Computed values

DD-r2SCANH gives Al2AsSb (#122) a calculated electronic band gap of 1.94 eV.